Simulation summary

## HfZrCSi (space group Pmc2_1)
MACE-MPA-0 (machine-learned potential) results
remark: doubtful: the cell and its end members may not have kept one structure
formation energy referenced to the Pmc21 phases of Zr2CSi and Hf2CSi: -3.658 meV atom⁻¹

## MnNiTe2 (space group P-3m1), (10-10) surface, 6.9 Å film
GGA-PBEsol results
magnetization M: 0.85 μB per atom

## ScInGa2O6 (space group R3), neutral point defect Sc_In, 40-atom cell, μi = μi(pure element)
SevenNet-l3i5 (machine-learned potential) results
formation energy E_f: -4.80 eV

## ZrSnSSe3 (space group Cm)
PBE+D3(BJ) results
ΔEf: -0.90 eV/atom